Computed values

Calculations on a sheet of indium monosulfide (two layers, turned 180°, S over In) with optB88-vdW yield an electron affinity of 5.29 eV.

With PBE+D3(BJ), we obtain for a sheet of molybdenum disulfide (two layers, turned 180°, S over S) an electron affinity of 4.15 eV.

Calculations on a sheet of ordered InSe0.5S0.5 (two layers, turned 180°, Se over S) with r²SCAN+rVV10 (remark: doubtful) yield an electron affinity of 4.68 eV.

With PBE, we obtain for a sheet of WSSe (two layers, turned 180°, S over Se) (remark: doubtful) an electron affinity of 3.22 eV.

Calculations on a sheet of BiSbSTe2 (two layers, parallel, Te over S) with PBE+D3(BJ) (remark: doubtful) yield an electron affinity of 4.34 eV.

Calculations on a sheet of SbBiSeTe2 (two layers, turned 180°, Te over Te) with PBE+D3(BJ) (remark: doubtful) yield an electron affinity of 4.35 eV.

Calculations on a sheet of InGaS2 with PBE+D3(BJ) (remark: doubtful) yield an electron affinity of 4.21 eV.

With r2SCAN, we obtain for a sheet of InSbSe2Te (two layers, turned 180°, Te over Se) (remark: doubtful) an electron affinity of 5.78 eV.

With PBE+D3(BJ), we obtain for a sheet of VTeSe (remark: doubtful) an electron affinity of 4.75 eV.

With r²SCAN+D4, we obtain for a sheet of BiSbTe3 (two layers, turned 180°, Te over a deeper Te) (remark: doubtful) an electron affinity of 4.10 eV.

Calculations on a sheet of SnSSe with PBEsol+D3 (remark: doubtful) yield an electron affinity of 5.37 eV.

With r²SCAN+D3(BJ), we obtain for a sheet of ordered AlTe0.5Se0.5 (remark: doubtful) an electron affinity of 3.56 eV.

Calculations on a sheet of GaInSeTe (two layers, turned 180°, Se over In) with PBE+D3(BJ) (remark: doubtful) yield an electron affinity of 4.57 eV.

With LDA, we obtain for a sheet of boron nitride (two layers, parallel, N over N) an electron affinity of 2.04 eV.

Calculations on a sheet of indium monotelluride with r²SCAN+D4 yield an electron affinity of 3.73 eV.

Calculations on a sheet of SbNbC2 (two layers, turned 180°, Sb over Sb) with PBE+D3(BJ) (remark: doubtful) yield an electron affinity of 5.46 eV.